Computed values

r2SCAN+rVV10 predicts that TaCl5 at the mono-Cl-terminated Si(111) surface, one Cl per topmost Si (coverage 0.87 per nm², intact) has a shortest non-bonded adsorbate Ta to surface Cl distance of 4.25 angstrom and a largest change in Ta–Cl bond distance upon adsorption of -0.004 angstrom.